Calculated properties

CoGe$_2$, thin film exposing the (100) face, with a thickness of about 7 Å by r²SCAN -> density of states within about 0.2 eV of the Fermi energy 0.536 states/eV per atom
cubic NbMo$_3$ (space group No. 225) by HSE06 -> density of states within about 0.2 eV of the Fermi energy 0.439 states/eV per atom, mean Fermi speed 8.179 10⁵ m/s
Ba3Ge4 (space group Immm), (010) surface, 12.4 Å film by HSE06 -> density of states within about 0.2 eV of the Fermi energy 0.358 states/eV per atom
Zr2Sn (space group Pnma), (100) surface, 8.9 Å film by r²SCAN -> density of states within about 0.2 eV of the Fermi energy 1.143 states/eV per atom
tetragonal YZr$_4$N$_4$(001) slab (space group No. 87), 6.8 Å slab by HSE06 -> density of states within about 0.2 eV of the Fermi energy 0.243 states/eV per atom
trigonal CrMoCN(11$\bar{2}$0) slab (space group No. 156), 5.6 Å slab by r2SCAN+rVV10 -> density of states within about 0.2 eV of the Fermi energy 0.632 states/eV per atom
hexagonal Mn$_2$Te$_3$(10$\bar{1}$1) slab (space group No. 193), 8.1 Å slab by PBEsol -> density of states within about 0.2 eV of the Fermi energy 0.582 states/eV per atom, degree of spin polarisation around E$_F$ -11.40 %, largest local magnetic moment (spin contribution) 3.515 μ_B
orthorhombic Y$_6$CoCu$_5$(001) slab (space group No. 71), 7.2 Å slab by PBEsol (remark: doubtful) -> density of states within about 0.2 eV of the Fermi energy 0.923 states/eV per atom
Ir2Rh (space group P4/mmm), (101) surface, 10.5 Å film by HSE06 -> density of states within about 0.2 eV of the Fermi energy 0.757 states/eV per atom
tetragonal TaCo$_2$Al$_5$(100) slab (space group No. 139), 7.8 Å slab by r²SCAN -> density of states within about 0.2 eV of the Fermi energy 0.738 states/eV per atom
Ca3MgIn (space group Cmcm), (001) surface, 10.9 Å film by mBEEF -> density of states within about 0.2 eV of the Fermi energy 0.613 states/eV per atom
tetragonal Ti$_2$NbCN$_2$(100) slab (space group No. 107), 7.6 Å slab by r²SCAN -> density of states within about 0.2 eV of the Fermi energy 0.395 states/eV per atom
tetragonal Fe$_5$Pt$_3$Pd$_2$(110) slab (space group No. 123), 7.6 Å slab by PBEsol -> density of states within about 0.2 eV of the Fermi energy 1.046 states/eV per atom, degree of spin polarisation around E$_F$ -56.67 %, largest local magnetic moment (spin contribution) 3.158 μ_B
orthorhombic MoIrAl(100) slab (space group No. 74), 13.7 Å slab by GAM -> density of states within about 0.2 eV of the Fermi energy 0.746 states/eV per atom
tetragonal Nb$_4$Ru$_5$Zn (space group No. 123) by PBEsol -> density of states within about 0.2 eV of the Fermi energy 0.985 states/eV per atom
trigonal La$_4$Au$_2$Ag$_3$(10$\bar{1}$0) slab (space group No. 164), 8.8 Å slab by r2SCAN+SOC -> density of states within about 0.2 eV of the Fermi energy 0.806 states/eV per atom
rhombohedral MnPdTe$_2$ (space group No. 160) by rVV10 -> density of states within about 0.2 eV of the Fermi energy 0.470 states/eV per atom, mean Fermi speed 4.633 10⁵ m/s, degree of spin polarisation around E$_F$ 30.32 %, largest local magnetic moment (spin contribution) 3.698 μ_B
tetragonal RhNi$_4$(001) slab (space group No. 139), 8.7 Å slab by r²SCAN -> density of states within about 0.2 eV of the Fermi energy 1.286 states/eV per atom, degree of spin polarisation around E$_F$ -69.34 %, largest local magnetic moment (spin contribution) 0.874 μ_B
tetragonal Nb$_6$PtGa (space group No. 139) by PBEsol -> density of states within about 0.2 eV of the Fermi energy 0.897 states/eV per atom, isotropic shear modulus μ (Hill approximation) 45.54 GPa, VRH Young's modulus 126.7 GPa, single-crystal elastic constant C11 262.3 GPa, single-crystal elastic constant C12 172.2 GPa, single-crystal elastic constant C13 150.8 GPa
monoclinic LaAu$_3$Ge(010) slab (space group No. 8), 6.5 Å slab by r²SCAN -> density of states within about 0.2 eV of the Fermi energy 0.481 states/eV per atom
rhombohedral PtPd$_2$Ge$_4$ (space group No. 166) by optB88-vdW -> density of states within about 0.2 eV of the Fermi energy 0.360 states/eV per atom
rhombohedral PtNi$_2$Sn$_4$ (space group No. 166) by r2SCAN+rVV10 -> density of states within about 0.2 eV of the Fermi energy 0.320 states/eV per atom
Co2Ga2Sn (space group P-3m1), (0001) surface, 4.9 Å film by mBEEF -> density of states within about 0.2 eV of the Fermi energy 0.597 states/eV per atom
Rh2Co3Ni (space group P3m1), (11-20) surface, 6.4 Å film by r²SCAN -> density of states within about 0.2 eV of the Fermi energy 0.944 states/eV per atom, degree of spin polarisation around E$_F$ -34.32 %, largest local magnetic moment (spin contribution) 2.173 μ_B